DFT results

grossite (CaAl₄O₇), temperature: 600, mass of: Ca, mass: 10.0 by Boltzmann equation in r2SCAN, with Ca's mass set to 10 -> share of the lattice thermal conductivity that is tunnelling between modes at 600 K by the Boltzmann equation in r2SCAN, with one element's mass changed 18.51 %, share of the heat-carrying phonons' scattering that is by four-phonon collisions at 600 K by the Boltzmann equation in r2SCAN, with one element's mass changed 13.4 %, free path beyond which half of the heat is carried at 600 K by the Boltzmann equation in r2SCAN, with one element's mass changed 11.7 nm, lattice thermal conductivity along a at 600 K by the Boltzmann equation in r2SCAN, with one element's mass changed 5.73 W/(m K), lattice thermal conductivity along b at 600 K by the Boltzmann equation in r2SCAN, with one element's mass changed 5.17 W/(m K), lattice thermal conductivity along c at 600 K by the Boltzmann equation in r2SCAN, with one element's mass changed 7.94 W/(m K)